crystal; symmetry; case; experiment; method; result
BSi2As; I-42d; -; -; HSE06 hybrid DFT; calculated minimum vertical band gap 0.656 eV
α-MgH2; P42/mnm; at 3 GPa; -; HSEsol; calculated minimum vertical band gap 5.805 eV
PtSSe; R-3m, rhombohedral; -; -; r²SCAN+D3(BJ); calculated minimum vertical band gap 0.945 eV
BaHBrCl; Pm, monoclinic; under biaxial strain of +1% in the (001) plane; -; sX-LDA; calculated minimum vertical band gap 5.644 eV
RbCsHOCl; P1, triclinic; under biaxial strain of +0.75% in the (001) plane; -; evGW0@r²SCAN; calculated minimum vertical band gap 6.087 eV
SnGe4SiN8; R3m, rhombohedral; -; -; SCAN+rVV10; calculated minimum vertical band gap 1.969 eV
GaCo2LiO4; I-42m, tetragonal; -; -; ωB97X; "calculated minimum vertical band gap 8.565 eV; maximum spin magnetic moment on a single atom 2.631 μ_B"
BCT-ZnO; -; uniaxially strained by +2.4% along [001]; unstrained ZnO (wurtzite, P63mc): band gap 3.2 eV; WC; calculated minimum vertical band gap 0.765 eV
Cu4LiI5; R-3m; -; -; HSE06 hybrid DFT; calculated minimum vertical band gap 1.598 eV
CaBa2O3; Immm, orthorhombic; at the lattice parameters of Ba2SrO3; -; DSH; calculated minimum vertical band gap 4.873 eV
CdCu2SiSTe2Se; Cm, monoclinic; -; -; DD-r²SCANH; calculated minimum vertical band gap 1.311 eV
Nb2LiNaS4; P-3m1, trigonal; -; -; HSE12; calculated minimum vertical band gap 2.046 eV